LDA predicts that platinum-site silver in Sr6RhPt (P-31c, trigonal) (sublattice concentration 1/4) (remark: doubtful: it includes the strain energy of another functional's geometry) has a ΔE_sub of 1.50 eV.
HSE06 gives rhodium-site platinum in MgRh2 (Fd-3m, cubic) (sublattice concentration 1/16) a ΔE_sub of -0.65 eV.
HSE06 gives copper-site arsenic in rhombohedral perovskite LaCuO3 (sublattice concentration 1/8) (remark: doubtful: the cells may differ in a second way, such as a distortion that only some of them made, so their differences needn't come from the stated change) a ΔE_sub of -6.55 eV.
MS1 gives phosphorus-site germanium in NaAlPO4F (C2/c, monoclinic) (sublattice concentration 1/4) (remark: doubtful: it includes the strain energy of another functional's geometry) a ΔE_sub of 4.96 eV.
HSE06 predicts that Y substituting for Pt in NiAs-type PtSn (P63/mmc) (1 in 16) (remark: doubtful) has a ΔE_sub of 1.74 eV.
HSE06 predicts that antimony-site sulfur (site 3 of 3) in Ga7AsSb6 (Imm2, orthorhombic) (sublattice concentration 1/12) (remark: doubtful) has a ΔE_sub of 0.32 eV.
HSE06 gives bismuth-site silicon (site 2 of 2) in SrPdBi2O6 (R3, rhombohedral) (sublattice concentration 1/8) (remark: doubtful: it includes the strain energy of another functional's geometry) a ΔE_sub of -2.17 eV.
r2SCAN+rVV10 predicts that cobalt-site aluminum in Sc2CoGa (P4/mmm, tetragonal) (sublattice concentration 1/8) (remark: doubtful: it includes the strain energy of another functional's geometry) has a ΔE_sub of -0.23 eV.
HSE06 predicts that Li substituting for Cu in Cu2ZnSnSe4 (I-42m) (1 in 10) has a ΔE_sub of -1.59 eV.
MACE-MPA-0 (machine-learned potential) gives oxygen-site sulfur in Zr6NO (R32, rhombohedral) (sublattice concentration 1/4) (remark: doubtful: a label or description may not fit the structure that was computed) a ΔE_sub of 2.82 eV.
GAM predicts that zinc-site boron (site 2 of 2) in CdZn2Te3 (C2221, orthorhombic) (sublattice concentration 1/8) (remark: doubtful: it includes the strain energy of another functional's geometry) has a ΔE_sub of 3.56 eV.
r2SCAN predicts that oxygen-site germanium (6-fold site) in T′-lanthanum cuprate (I4/mmm, tetragonal) (sublattice concentration 1/20) has a ΔE_sub of 3.97 eV.
PET-OMat-S (machine-learned potential) gives nitrogen-site carbon in cubic boron nitride (sublattice concentration 1/27) a ΔE_sub of 4.16 eV.
PBEsol predicts that tantalum-site niobium in wolframite indium tantalate (sublattice concentration 1/4) has a ΔE_sub of 0.65 eV.
vdW-DF-cx predicts that zinc-site cadmium in MgAuZn2 (I4/mmm, tetragonal) (sublattice concentration 1/16) (remark: doubtful: it includes the strain energy of another functional's geometry) has a ΔE_sub of 0.25 eV.
PBEsol gives silicon-site gallium in MgCu2SiS4 (I-42m, tetragonal) (sublattice concentration 1/4) a ΔE_sub of 0.45 eV.
PBEsol predicts that Cu substituting for Ni in Y3NiAl3 (P-1) (1 in 4) has a ΔE_sub of 0.53 eV.
r2SCAN predicts that sulfur-site iodine in germanium disulfide (I-42d, tetragonal) (sublattice concentration 1/20) has a ΔE_sub of 1.41 eV.
HSE06 predicts that tungsten-site antimony (next to 6 Se) in ordered W0.75Mo0.25Se0.75Te1.25 (P3m1, trigonal) (sublattice concentration 1/9) (remark: doubtful: it includes the strain energy of another functional's geometry) has a ΔE_sub of 3.27 eV.
PBEsol predicts that gold-site platinum in L10 AuCu (P4/mmm, tetragonal) (sublattice concentration 1/16) has a ΔE_sub of -0.26 eV.
rVV10 gives germanium-site antimony in GeAs2Te4 (R-3m, rhombohedral) (sublattice concentration 1/4) a ΔE_sub of 0.39 eV.
HSE06 predicts that platinum-site palladium in filled skutterudite BaPt4Ge12 (sublattice concentration 1/8) has a ΔE_sub of 0.50 eV.
LDA predicts that bismuth-site arsenic (site 3 of 4) in MgBi4O8 (P1, triclinic) (sublattice concentration 1/8) (remark: doubtful: it includes the strain energy of another functional's geometry) has a ΔE_sub of -1.78 eV.
LAK predicts that cobalt-site titanium in B20 cobalt monosilicide (P213, cubic) (sublattice concentration 1/16) (remark: doubtful: it includes the strain energy of another functional's geometry) has a ΔE_sub of 1.03 eV.
r2SCAN gives gold-site nickel (8-fold site) in Ca2Au3Zn4Sn (C222, orthorhombic) (sublattice concentration 1/9) a ΔE_sub of 0.63 eV.
r2SCAN+SOC gives hafnium-site tantalum in HfRh3Ge2 (P63/mmc, hexagonal) (sublattice concentration 1/6) a ΔE_sub of 1.62 eV.
PET-OMat-S (machine-learned potential) gives yttrium-site scandium (next to 12 Cu, 1 Ga and 3 Y) in Y3Cu8Ga (Cm, monoclinic) (sublattice concentration 1/9) a ΔE_sub of 0.05 eV.
r2SCAN predicts that gallium-site boron (site 1 of 7) in Ga7P3Sb4 (Cm, monoclinic) (sublattice concentration 1/21) has a ΔE_sub of 1.19 eV.
r2SCAN+D3(BJ) predicts that H substituting for O (site 3 of 4) in SrBi2O4 (C2/m) (1 in 16) has a ΔE_sub of 4.42 eV.
PET-OMat-S (machine-learned potential) gives selenium-site bromine (site 5 of 7) in ordered Hf0.75Zr0.25Se1.75Te0.25 (P3m1, trigonal) (sublattice concentration 1/21) (remark: doubtful: it includes the strain energy of another functional's geometry) a ΔE_sub of -0.07 eV.
r2SCAN gives Fe substituting for Co in Ru3CoAl4 (P4/mmm) (1 in 4) a ΔE_sub of 0.87 eV.
BEEF-vdW gives Ni substituting for Au (site 1 of 2) in VAu3 (I4/mmm) (1 in 24) (remark: doubtful: it includes the strain energy of another functional's geometry) a ΔE_sub of 0.29 eV.